Computed values

PET-OMat-S (machine-learned potential) run on CaYPd2 [No. 123] finished: bulk modulus = 60 GPa
DFT (PBEsol) run on YScAlN3 [No. 156], +2% [0001] uniaxial strain (remark: without LO-TO splitting) finished: highest zone-center phonon frequency = 651 cm-1
hybrid DFT (HSE06) run on Rb2MgSiS4 [No. 121] finished: volume = 26 Å³/atom
DFT (PBEsol) run on Y2Cu2Te [P-6m2] finished: theoretical band gap = 0.0 eV
DFT (LDA) run on Mo3WS12 [No. 75] finished: mean electron effective mass = 0.37 m_e
DFT (r2SCAN) run on SrAuIn2Ge [No. 107], +1% axial strain along [110] at fixed cross-section finished: mean distance to the nearest neighbour = 2.818 Å, shortest distance from Au to its first shell of neighbours = 2.524 Å, longest distance from Au to its first shell of neighbours = 2.805 Å
OFR2 run on WPt [No. 38] finished: theoretical band gap = 0.0 eV
HSE12 run on PdNi2Al [No. 123], at a pressure of 2.5 GPa (remark: doubtful: the cell isn't fully relaxed) finished: theoretical band gap = 0.0 eV
DFT (r2SCAN) run on Cd5S2Se3 [No. 119] finished: formation energy = -0.8 eV/atom
PBEsol+SOC run on Ba2RuInO6 [Fm-3m] (remark: not the ground state) finished: largest spin moment on one atom = 1.863 μB, largest orbital moment on one atom, in size = 0.040 μB
HISS run on BaAlGaTe4 [No. 111] finished: bulk modulus = 24 GPa
DFT (PBEsol) run on CaCu2Se2 [No. 164] finished: lowest optical phonon at the zone centre (negative if imaginary) = 50.59 cm⁻¹
DFT (r2SCAN) run on W4C2SiGe [No. 187], lattice parameters set to Ta4C2SiGe values finished: density of states within about 0.2 eV of the Fermi level = 0.491 states/eV per atom
DFT (r2SCAN) run on La2AlPb [Amm2] finished: formation energy = -0.6 eV/atom
rMGGAC run on BaSrIrNiO6 [No. 216] finished: largest spin moment on one atom = 1.809 μB
AM05 run on W2CoRh [No. 25] finished: density of states within about 0.2 eV of the Fermi level = 0.791 states/eV per atom, mean Fermi velocity = 4.391 10⁵ m/s